{"compound": "ordered PtSi0.25Ge0.75", "space_group": "Pm, No. 6", "system": "+3% (100) biaxial strain", "method": "GGA-PBEsol", "volume per atom [A^3/atom]": 16.3}